Calculations on thermal Ti(C₆H₆)₂/SiH₂Cl₂ ALD of TiSi₂ on C54-TiSi₂(131) with Si/Ti termination (a < b < c setting) (doses: 10 Pa for 2 s then 100 Pa for 10 s, with 5 s purges) with a mean-field microkinetic model on rev-vdW-DF2 (worse than guessing on published processes) (remark: this model missed its lab check; the model has no sink for the precursor's carbon, so any that stays limits growth; saturation is unsure, as dense layers rebuild the surface; no growth of TiSi2, with solid SiC favoured; that may be false, as this functional puts deposition too far uphill) yield a net Si GPC at 400 °C of 0.00 atoms/nm² and a net Ti GPC at 400 °C of 0.00 atoms/nm².

With a mean-field microkinetic model on optB88-vdW//rev-vdW-DF2 (worse than guessing on published processes), we obtain for thermally activated (plasma-free) ALD of Ti₅Si₃ on Ti₅Si₃(0001) exposing both Si and Ti, half-cycles in the order Ti(C₆H₆)₂, SiH₃Cl (doses: 10 Pa for 2 s then 100 Pa for 10 s, with 5 s purges) (remark: this model missed its lab check; growth from the precursor alone may be false; the model has no sink for the precursor's carbon, so any that stays limits growth; no growth of Ti5Si3, with solid TiH2 favoured; that may be false, as this functional puts deposition too far uphill; the lack of growth may be false, as a ligand can't leave in the model) a net Si GPC at 100 °C of 0.0064 atoms/nm² and a net Ti GPC at 100 °C of 0.0092 atoms/nm².